Computed values

## tetragonal Ag2AuIn (No. 123)
GGA-PBEsol results
electronic density of states near the Fermi level (within about 0.4 eV): 0.295 states/eV per atom
Γ-point frequency of the computational cell's topmost phonon branch: 164.6 cm-1

## orthorhombic Pd3Pt5 (No. 38)
HSE results
electronic density of states near the Fermi level (within about 0.4 eV): 1.091 states/eV per atom
Γ-point frequency of the computational cell's topmost phonon branch: 228.6 cm-1